Computed values

Al6MnTa6 in R-3m, (01-12) surface / r2SCAN meta-GGA / workfunction 4.23 eV
skutterudite-type NiSb3, (100) surface / r2SCAN meta-GGA (remark: on the first side of (100), next to Sb) / activation barrier E_a for H2O(ads) dissociation calculated with the r2SCAN functional 0.85 eV / r2SCAN H2O(g) dissociative chemisorption barrier 0.54 eV / r2SCAN final-state (FS) energy of H2O split into neighbouring adsorbates 0.06 eV / transition-state energy E_TS for dissociative adsorption of H2O (r²SCAN) 0.535 eV
AgPdTb2 in Fm-3m, (331) surface / r2SCAN meta-GGA / workfunction 3.14 eV
Sc5Te4 in I4/m, (210) surface / r2SCAN meta-GGA / workfunction 3.19 eV